At the DFT-r2SCAN level, Ni2MgO4 (space group I41/amd) shows a mass per unit volume of 4.93 g/cc, a formation energy with respect to competing phases of 29 meV per atom, an energy of cohesion of 4.81 eV/atom and a total DOS at the Fermi energy of 0.03 per eV per atom.